| Compound | Space group | System | Functional | Remark | Result |
|---|---|---|---|---|---|
| WO3 | Pm-3m | +1% biaxial strain in the (001) plane | GGA-PBEsol | doubtful | direction-averaged hole mass m_h (harmonic mean) 1.714 m₀ |
| Si2GeO6 | C2 | +2.4% biaxial strain in the (001) plane, other dimensions held | vdW-DF-C09 | - | direction-averaged hole mass m_h (harmonic mean) 3.140 m₀ |
| Li2NbBiO6 | No. 146 | - | PW91 | - | direction-averaged hole mass m_h (harmonic mean) 2.280 m₀ |
| ordered PbZr0.5Ti0.5O3 | No. 87 | - | WC | - | direction-averaged hole mass m_h (harmonic mean) 0.750 m₀ |
| Ge3Si3N8 | P-6 | - | GGA-PBE | doubtful | direction-averaged hole mass m_h (harmonic mean) 4.541 m₀ |
| TiSiC2 | No. 186 | - | GGA-PBEsol | doubtful | direction-averaged hole mass m_h (harmonic mean) 1.563 m₀ |
| ordered AlSb0.5As0.5 | No. 115 | - | LDA | - | direction-averaged hole mass m_h (harmonic mean) 0.196 m₀; G_VRH 34.96 GPa; VRH-averaged elastic modulus E 88.95 GPa; elastic tensor component C11 118.8 GPa; elastic tensor component C12 27.59 GPa |
| ordered In0.5Al0.5N | No. 156 | +1% biaxial strain in the (0001) plane | RPBE+D3 | - | direction-averaged hole mass m_h (harmonic mean) 0.442 m₀ |
| YInAl2O6 | No. 8 | - | GGA-PBE | - | direction-averaged hole mass m_h (harmonic mean) 4.027 m₀ |
| Cs6ZnSnSe6 | No. 8 | on the lattice of Cs6ZnSnS6 | GGA-PBEsol | doubtful | direction-averaged hole mass m_h (harmonic mean) 1.991 m₀ |
| ordered Si0.5Ge0.5 | No. 160 | -0.5% biaxial strain in the (11-20) plane | GGA-PBEsol | - | direction-averaged hole mass m_h (harmonic mean) 0.128 m₀; E_strain 0.616 meV/atom; direction-averaged in-plane stress σ_ip (positive for tension) -0.931 GPa |
| CsSrCl3 | No. 8 | - | GGA-PBEsol | doubtful | direction-averaged hole mass m_h (harmonic mean) 2.137 m₀ |
| BaSnTi2O6 | P4/mmm | - | r²SCAN | doubtful | direction-averaged hole mass m_h (harmonic mean) 1.484 m₀ |
| ordered Sn0.75Ge0.25S2 | - | 2D form | PBEsol+D3(BJ) | - | direction-averaged hole mass m_h (harmonic mean) 0.404 m₀ |
| PbSiCS | R3m | at 2 GPa | GLLB-SC | doubtful | direction-averaged hole mass m_h (harmonic mean) 0.861 m₀ |
| PbMgFeH6 | No. 216 | - | GGA-PBE | - | direction-averaged hole mass m_h (harmonic mean) 2.942 m₀ |
| Cd4HgZnS6 | No. 8 | - | GGA-PBE | - | direction-averaged hole mass m_h (harmonic mean) 0.256 m₀ |
| K3Cd2Cl7 | No. 139 | - | GGA-PBE | doubtful | direction-averaged hole mass m_h (harmonic mean) 1.875 m₀ |
| ZnGeO3 | No. 15 | +1.2% uniaxial strain along [001] | GGA-PBE | doubtful | direction-averaged hole mass m_h (harmonic mean) 5.491 m₀ |
| MoTe4Br | No. 2 | at 1 GPa | PBE+D3(BJ) | - | direction-averaged hole mass m_h (harmonic mean) 0.507 m₀ |
| In2Ga3AlP6 | No. 156 | - | GGA-PBEsol | - | direction-averaged hole mass m_h (harmonic mean) 0.289 m₀; G_VRH 41.78 GPa; VRH-averaged elastic modulus E 106.2 GPa; elastic tensor component C11 136.0 GPa; elastic tensor component C12 51.11 GPa |
| Na3H6TaO7 | R3 | +0.8% biaxial strain in the (0001) plane | LDA | doubtful | direction-averaged hole mass m_h (harmonic mean) 4.828 m₀ |
| GaAl2P3 | No. 156 | - | GGA-PBEsol | - | direction-averaged hole mass m_h (harmonic mean) 0.292 m₀ |
| ordered W0.5Mo0.5O3 | No. 90 | - | GGA-PBEsol | doubtful | direction-averaged hole mass m_h (harmonic mean) 1.792 m₀ |
| HfSi3O8 | No. 5 | +1.6% uniaxial strain along [001], other dimensions held | WC | doubtful | direction-averaged hole mass m_h (harmonic mean) 1.957 m₀ |
| Li4PbSe2I2 | P4/mmm | - | WC | - | direction-averaged hole mass m_h (harmonic mean) 0.945 m₀ |
| chalcopyrite CdSiAs2 | - | - | GGA-PBEsol | - | direction-averaged hole mass m_h (harmonic mean) 0.105 m₀ |
| ScPb2NbO6 | No. 38 | -1.5% biaxial strain in the (001) plane, other dimensions held | WC | - | direction-averaged hole mass m_h (harmonic mean) 0.552 m₀ |
| MgSc2SiO6 | No. 187 | - | GGA-PBE | - | direction-averaged hole mass m_h (harmonic mean) 1.809 m₀; G_VRH 47.88 GPa; VRH-averaged elastic modulus E 130.4 GPa; elastic tensor component C11 217.8 GPa; elastic tensor component C12 179.0 GPa |
| MgHg2S3 | Pmn21 | - | GGA-PBEsol | doubtful: the gap is so narrow that the bands may be inverted | direction-averaged hole mass m_h (harmonic mean) 0.422 m₀ |
| beta-Si3N4 | - | - | r²SCAN | - | direction-averaged hole mass m_h (harmonic mean) 1.006 m₀ |
| BP | No. 187 | +2% biaxial strain in the (0001) plane, other dimensions held | rev-vdW-DF2 | doubtful | direction-averaged hole mass m_h (harmonic mean) 0.364 m₀; E_strain 19.26 meV/atom |